Computed values

formula & space group & functional & remark & result \\
\hline
Zn$_{7}$Pt(O$_{2}$)$_{8}$ & R-3 & r2SCANh & the magnetic order is undecided & magnetization M 0.00 μ_B/atom \\
KGdCuO$_{3}$ & P2$_{1}$/m & r2SCAN+U+rVV10 & - & cell volume per atom 14.9 Å3/atom \\
(11-20) CuPt-ordered In$_{2}$SbAs surface & - & r2SCAN+rVV10 & - & VBM depth below vacuum 4.86 eV \\
Hf$_{15}$Ge$_{16}$Sb & Cm & DFT-PBEsol & - & shear elastic modulus 65 GPa; E-modulus 167 GPa \\